Simulation summary

[r2SCAN meta-GGA] TaVC2 (space group R-3m, No. 166): solar absorptivity of a planar surface = 42 %, localized surface plasmon resonance quality factor −ε1/ε2 at 633 nm = 0.03, reflectance at 633 nm = 49 %, visible light transmittance of a film 10 nm thick = 31 %, polarization-dependent reflectance difference (633 nm) = 4 points, ratio of the second-largest to the largest principal plasma energy = 0.96
[r2SCAN meta-GGA] Sr2InN (space group Cmcm): solar absorptivity of a planar surface = 54 %, localized surface plasmon resonance quality factor −ε1/ε2 at 633 nm = 0.00, reflectance at 633 nm = 44 %, visible light transmittance of a film 10 nm thick = 42 %
[r2SCAN meta-GGA] KLi2Pd2 (space group P4/nmm, No. 129): solar absorptivity of a planar surface = 36 %, localized surface plasmon resonance quality factor −ε1/ε2 at 633 nm = 0.52, reflectance at 633 nm = 50 %, visible light transmittance of a film 10 nm thick = 53 %, polarization-dependent reflectance difference (633 nm) = 16 points, ratio of the second-largest to the largest principal plasma energy = 1
[r2SCAN meta-GGA] Li2AuSb (space group F-43m): solar absorptivity of a planar surface = 56 %, localized surface plasmon resonance quality factor −ε1/ε2 at 250 nm = 0.83, reflectance at 250 nm = 61 %, visible light transmittance of a film 10 nm thick = 32 %, polarization-dependent reflectance difference (250 nm) = 0 points
[r2SCAN+rVV10] BaCd2Ge2 (space group I4/mmm, No. 139): solar absorptivity of a planar surface = 48 %, localized surface plasmon resonance quality factor −ε1/ε2 at 800 nm = 0.00
[r2SCAN meta-GGA] ThHg6 (space group P4/mmm, No. 123): solar absorptivity of a planar surface = 33 %, localized surface plasmon resonance quality factor −ε1/ε2 at 250 nm = 0.74, reflectance at 250 nm = 52 %, visible light transmittance of a film 10 nm thick = 35 %, polarization-dependent reflectance difference (250 nm) = 8 points, ratio of the second-largest to the largest principal plasma energy = 0.85
[r2SCAN meta-GGA] CaNi4B (space group P6/mmm, No. 191): solar absorptivity of a planar surface = 40 %, localized surface plasmon resonance quality factor −ε1/ε2 at 250 nm = 0.04, reflectance at 250 nm = 37 %, visible light transmittance of a film 10 nm thick = 26 %
[r2SCAN meta-GGA] CaPd2P2 (space group I4/mmm, No. 139): solar absorptivity of a planar surface = 51 %, localized surface plasmon resonance quality factor −ε1/ε2 at 633 nm = 0.00, reflectance at 633 nm = 41 %, light transmittance τv for a 10-nm-thick layer = 36 %
[r2SCAN+rVV10] TlTh2Te6 (space group Immm, No. 71): solar absorptivity of a planar surface = 60 %, localized surface plasmon resonance quality factor −ε1/ε2 at 633 nm = 0.00, reflectance at 633 nm = 33 %, visible light transmittance of a film 10 nm thick = 57 %, polarization-dependent reflectance difference (633 nm) = 5 points
[r2SCAN meta-GGA] RbAu (space group P63/mmc, No. 194): solar absorptivity of a planar surface = 56 %, localized surface plasmon resonance quality factor −ε1/ε2 at 633 nm = 3.20, reflectance at 633 nm = 38 %, visible light transmittance of a film 10 nm thick = 94 %, polarization-dependent reflectance difference (633 nm) = 87 points, ratio of the second-largest to the largest principal plasma energy = 0.30
[r2SCAN meta-GGA] AcCdSb (space group P63/mmc, No. 194): solar absorptivity of a planar surface = 42 %, localized surface plasmon resonance quality factor −ε1/ε2 at 555 nm = 0.37, reflectance at 555 nm = 54 %, visible light transmittance of a film 10 nm thick = 38 %, polarization-dependent reflectance difference (555 nm) = 17 points
[r2SCAN+rVV10] Hf3InN (space group Cmcm, No. 63): solar absorptivity of a planar surface = 49 %, localized surface plasmon resonance quality factor −ε1/ε2 at 633 nm = 0.00, reflectance at 633 nm = 50 %
[r2SCAN meta-GGA] MgPd2Tl (space group Fm-3m): solar absorptivity of a planar surface = 27 %, localized surface plasmon resonance quality factor −ε1/ε2 at 633 nm = 1.63, reflectance at 633 nm = 71 %, visible light transmittance of a film 10 nm thick = 59 %
[r2SCAN meta-GGA] ZrPtAl (space group Pnma, No. 62): solar absorptivity of a planar surface = 43 %, localized surface plasmon resonance quality factor −ε1/ε2 at 450 nm = 0.00, reflectance at 450 nm = 45 %, polarization-dependent reflectance difference (450 nm) = 14 points
[r2SCAN meta-GGA] Mg5PdAl3 (space group P-62m, No. 189): solar absorptivity of a planar surface = 19 %, localized surface plasmon resonance quality factor −ε1/ε2 at 532 nm = 1.48, reflectance at 532 nm = 80 %, visible light transmittance of a film 10 nm thick = 17 %
[r2SCAN meta-GGA] Mg2Pt3AlGe3 (space group I-4m2, No. 119): solar absorptivity of a planar surface = 27 %, localized surface plasmon resonance quality factor −ε1/ε2 at 633 nm = 2.32, reflectance at 633 nm = 81 %, visible light transmittance of a film 10 nm thick = 61 %